Simulation summary

At the DFT-r2SCAN level, Li₄OBr₂ (space group I4/mmm, tetragonal) (biaxially strained by +1% in the (110) plane) (remark: doubtful: the differences between the cells may be largely numerical noise or rounding) shows an energy relative to the unstrained cell of 0.460 meV/atom.

According to DFT-r2SCAN, NiVO4 (space group P2/c) (at 1.5 GPa) has a lattice constant a of 4.298 Å, a lattice constant b of 5.362 Å, a lattice constant c of 4.784 Å, a density of 5.232 g/cm³, a mean distance to the nearest neighbour of 1.823 Å and a shortest distance from O to its first shell of neighbours of 1.779 Å.

According to DFT (LDA), Cu₂SnTe₃ (space group Cc, monoclinic) has a density of states within about 0.4 eV of the Fermi level of 0.286 states/eV per atom.

According to MS-B86bl, Mg3La4Ge (space group P4/mmm) has a density of states within about 0.2 eV of the Fermi level of 0.948 states/eV per atom.

According to DFT-r2SCAN, Ru₆CuRhAl₁₆ (space group C2/m, monoclinic) (biaxially strained by +2% in the (001) plane) has a volume of 14 Å³/atom.

At the rMS-RPBEl level, epsilon-Ag₃Sn shows a density of states within about 0.2 eV of the Fermi level of 0.279 states/eV per atom.

According to DFT-HSE06, CoAgCu₆ (space group P2/m, monoclinic) has an energy of formation of 0.1 eV/atom.

At the r2SCAN+rVV10 level, FeN₃O₃Br (space group P6₃mc, hexagonal) (under an applied pressure of 1 GPa) shows a computed band gap of 1.5 eV.

According to Stillinger-Weber (force field), Zn₄STe₃ (space group R3m, rhombohedral) has a bulk modulus of 75 GPa.

According to DFT-PBEsol, LiYbRhSb (space group F4̄3m, cubic) has a computed band gap of 0.0 eV.

According to SOGGA, Cd₃STe₂ (space group Imm2, orthorhombic) has a mean electron mass of 0.07 m_e.

At the DFT-HSE06 level, Mn4NiC2As (space group P-6m2) (remark: doubtful) shows a volume of 12 Å³/atom.